First-principles data

Calculations on NiSi (MnP-type), (101) twin boundary, Ti on Ni site (1 solute atom per 1.01 nm²) with r2SCAN (remark: not checked against measurements; the solute relaxes over 1 Å off that site) yield a ΔE_seg for the lowest-energy segregation site, bulk NiSi substitutional reference (negative = attractive) of -1.37 eV.